## Hg5Mg2S7 in R3m, #160
mTASK results
calculated lowest direct bandgap: 1.131 eV

## AgLuSSe in R-3m, #166, under biaxial strain of +3% in the (11-20) plane
DFT-PBEsol results
min. optical phonon freq. at Γ (imag. as negative): 41.10 cm⁻¹

## Ga2GeS in I-42d, #122, P = 4 GPa
DFT-r2SCAN results
mean atomic volume: 20.9 Å³/atom

## YSF in Pnma, #62
DFT-HSE06 results
calculated electronic band gap: 4.17 eV